| compound | space group | method | Drude scattering time τ at 300 K [fs] | Ziman resistivity ρ_e-ph at T = 77 K (r²SCAN plus SOC correction, if any) [uOhm cm] | ħω_p (r²SCAN) [eV] | relative increase in electron-phonon resistivity with temperature at 300 K in r²SCAN (spin-orbit correction included, if any) [% per K] | maximum-to-minimum directional resistivity ratio from r2SCAN with any spin-orbit coupling correction | lowest principal value of ρ_e-ph at 300 K from r2SCAN with any correction for spin-orbit interaction [uOhm cm] |
|---|---|---|---|---|---|---|---|---|
| Sc2BC2 | I4/mmm, No. 139 | r²SCAN | 16.1 | 0.92 | 3.86 | 0.493 | 2.47 | 12.26 |